Calculated properties

Crystal; Space group; Case; Functional; Remark; Result
WPd5Cu4; P4/mmm; (101) surface, 11.0 Å film; DFT (PBEsol); -; density of states within about 0.2 eV of the Fermi energy 0.696 states/eV per atom
ZrAg4; -; (110) film, about 14 Å thick ({210} on the underlying cubic axes); DFT (PBEsol); -; density of states within about 0.2 eV of the Fermi energy 0.415 states/eV per atom
BaPd2GaSb (barium palladium gallium antimonide); P4/nmm, tetragonal; (1 0 0) surface plane, thickness t = 4.6 Å; r2SCAN meta-GGA; -; density of states within about 0.2 eV of the Fermi energy 0.531 states/eV per atom
CeOBiS2; P4/nmm, tetragonal; -; r2SCAN meta-GGA; -; "density of states within about 0.2 eV of the Fermi energy 0.600 states/eV per atom; degree of spin polarisation around E_F 71.35 %; largest on-site spin moment 0.736 μ_B"
PdAu2 intermetallic; R-3m, rhombohedral; (10-11) surface plane, thickness t = 6.1 Å; r²SCAN+SOC; -; density of states within about 0.2 eV of the Fermi energy 0.529 states/eV per atom
Ru3RhAl4 intermetallic; P4/mmm, tetragonal; (1 1 0) surface plane, thickness t = 8.4 Å; r²SCAN+SOC; -; density of states within about 0.2 eV of the Fermi energy 0.712 states/eV per atom
PdNi3 intermetallic; R-3m, rhombohedral; (11-20) surface plane, thickness t = 5.1 Å; r2SCAN meta-GGA; -; "density of states within about 0.2 eV of the Fermi energy 0.906 states/eV per atom; degree of spin polarisation around E_F -71.27 %; largest on-site spin moment 1.014 μ_B"
Sc2Si3 (scandium silicide); Fdd2, orthorhombic; (1 0 0) surface plane, thickness t = 6.7 Å; DFT-LDA; -; density of states within about 0.2 eV of the Fermi energy 0.510 states/eV per atom
AgCuNiSn intermetallic; Ama2, orthorhombic; -; DFT (PBEsol); -; "density of states within about 0.2 eV of the Fermi energy 0.399 states/eV per atom; polycrystalline shear modulus in the Voigt-Reuss-Hill approximation 31.82 GPa; Young's modulus (Voigt–Reuss–Hill average) 88.39 GPa; VRH Poisson's ratio 0.389; polycrystalline P-wave velocity 4.222 km/s; isotropic aggregate V_S 1.800 km/s"
YAuAgIn intermetallic; F-43m, cubic; (1 1 0) surface plane, thickness t = 4.9 Å; DFT-LDA; -; density of states within about 0.2 eV of the Fermi energy 0.556 states/eV per atom
CaRhSi (calcium rhodium silicide); P4/nmm, tetragonal; (1 0 0) surface plane, thickness t = 14.3 Å; HSE06 hybrid DFT; -; density of states within about 0.2 eV of the Fermi energy 0.398 states/eV per atom
Au5Ag2; C2/c; (001) surface, 3.7 Å film; HSE06 hybrid DFT; -; density of states within about 0.2 eV of the Fermi energy 0.319 states/eV per atom
BaSrCu2Si2 (barium strontium copper silicide); P-3m1, trigonal; -; r²SCAN+SOC; -; density of states within about 0.2 eV of the Fermi energy 0.655 states/eV per atom
Ga3Bi; P63/mmc; -; r2SCAN meta-GGA; doubtful; density of states within about 0.2 eV of the Fermi energy 0.348 states/eV per atom
D022 Pd3V; -; (1 0 0) surface plane, thickness t = 7.6 Å; r2SCAN meta-GGA; not the ground state; "density of states within about 0.2 eV of the Fermi energy 0.727 states/eV per atom; degree of spin polarisation around E_F 35.35 %; largest on-site spin moment 1.873 μ_B"
Zr2B (zirconium boride); R3m, rhombohedral; (11-20) surface plane, thickness t = 4.8 Å; DFT (PBEsol); doubtful: the cells may differ in a second way, such as a distortion that only some of them made, so their differences needn't come from the stated change; density of states within about 0.2 eV of the Fermi energy 1.145 states/eV per atom
YCu4P2 (yttrium copper phosphide); P42/mnm, tetragonal; (0 0 1) surface plane, thickness t = 5.6 Å; r2SCAN meta-GGA; -; density of states within about 0.2 eV of the Fermi energy 0.298 states/eV per atom
ScZrBi intermetallic; -; film with its surfaces parallel to the (001) planes, film thickness ~8 Å, plane indexed on the ordered lattice; r2SCAN meta-GGA; -; density of states within about 0.2 eV of the Fermi energy 0.803 states/eV per atom
Ba3Pd2Cu2 intermetallic; C2/m, monoclinic; (0 1 0) surface plane, thickness t = 8.7 Å; DFT (PBEsol); -; density of states within about 0.2 eV of the Fermi energy 0.552 states/eV per atom
Nb3Te2 (niobium telluride); I4/mmm, tetragonal; two-dimensional (2D) nanosheet, 2L; vdW-DF3-opt2; -; density of states within about 0.2 eV of the Fermi energy 0.493 states/eV per atom
EuCdPb intermetallic; P63mc, hexagonal; -; r2SCAN meta-GGA; -; "density of states within about 0.2 eV of the Fermi energy 0.701 states/eV per atom; degree of spin polarisation around E_F 91.60 %; largest on-site spin moment 6.566 μ_B"
Cr3Si4; I4/mmm; (110) surface, 10.7 Å film; HSE06 hybrid DFT; -; density of states within about 0.2 eV of the Fermi energy 0.256 states/eV per atom
WTaGe2Si2; P4/mmm, tetragonal; -; DFT-LDA; -; density of states within about 0.2 eV of the Fermi energy 0.253 states/eV per atom
SrRuSi2 (strontium ruthenium silicide); P21/m, monoclinic; (0 1 0) surface plane, thickness t = 8.1 Å; HSE06 hybrid DFT; -; density of states within about 0.2 eV of the Fermi energy 0.471 states/eV per atom